DFT results

Compound  Symmetry  Case  Theory  Result
HfPtS4  P2/m  -  DFT-PBE  electron effective mass m* 0.43 m0
SnPbZr2O6  Pmm2  -  DFT-PBE  volume per atom 14.9 A^3/atom
Sb3InO4Se2  Amm2  4 GPa  DFT-PBEsol  longest O–neighbour distance in the first coordination sphere 2.610 Å; relative volume change -4.751 %
GeHf2O6  C2  +2.4% biaxial strain in the (100) plane  HSE06@PBE  computed VBM–CBM gap 5.95 eV